DFT results

In2SeS in P2/m was studied in HSE, where its calculated direct band gap equals 1.956 eV and its harmonic mean of the directional hole effective masses equals 0.322 m_0.